cubic La$_{4}$O (No. 221) (-0.8% biaxial strain parallel to (110)) was studied in PET-OMat-S (machine-learned potential), where its cell volume per atom equals 27.8 Å3/atom.

Within HSE, cubic InPd$_{3}$ (No. 221) (-0.75% biaxial strain parallel to (111)) is found to have a cell volume per atom of 15.9 Å3/atom.